Computed values

CrB (Cmcm), +1.2% shear strain between [100] and [010] by HSE06 hybrid DFT (remark: without LO-TO splitting) => highest-frequency Γ mode without LO–TO splitting 845 cm-1
Rh2Ni2Mg3In (Fmmm), +3% biaxial strain in the (100) plane, other dimensions held by DFT (PBEsol) (remark: without LO-TO splitting) => highest-frequency Γ mode without LO–TO splitting 306 cm-1
tetragonal AgBiOSe (P4/nmm, #129), under biaxial strain of +3% in the (110) plane by SevenNet-l3i5+D3(BJ) (machine-learned potential) (remark: without LO-TO splitting) => highest-frequency Γ mode without LO–TO splitting 441 cm-1
W4V2CN5 (P3m1) by PET-OMAD-S (machine-learned potential) (remark: without LO-TO splitting) => highest-frequency Γ mode without LO–TO splitting 769 cm-1
Rb3AuC4N4 (R3c) by r2SCAN meta-GGA (remark: without LO-TO splitting) => highest-frequency Γ mode without LO–TO splitting 2141 cm-1
monoclinic SnZn3Se2STe (Cm, #8) by PET-MAD-S 1.6 (machine-learned potential) (remark: without LO-TO splitting) => highest-frequency Γ mode without LO–TO splitting 293 cm-1
open-framework silicon (Si24) by DFT-LDA (remark: without LO-TO splitting) => highest-frequency Γ mode without LO–TO splitting 534 cm-1; vs measured: Si (diamond, Fd-3m): highest zone-centre phonon 521 cm⁻¹ (Raman scattering)
tetragonal Ag2ZnGeS4 (I-42m, #121) by DFT (PBEsol) (remark: without LO-TO splitting) => highest-frequency Γ mode without LO–TO splitting 367 cm-1
cubic Cu3GeN (Pm-3m, #221) by HSE06 hybrid DFT (remark: without LO-TO splitting) => highest-frequency Γ mode without LO–TO splitting 481 cm-1
cubic titanium ditelluride (TiTe2) (Fd-3m, #227) by BLYP (remark: without LO-TO splitting) => highest-frequency Γ mode without LO–TO splitting 214 cm-1
monoclinic AlInGa2P3As (Cm, #8) by DFT (PBEsol) (remark: without LO-TO splitting) => highest-frequency Γ mode without LO–TO splitting 435 cm-1
orthorhombic Ni3S (Cmcm, #63), under biaxial strain of +4.5% in the (001) plane by HSE06 hybrid DFT (remark: without LO-TO splitting) => highest-frequency Γ mode without LO–TO splitting 437 cm-1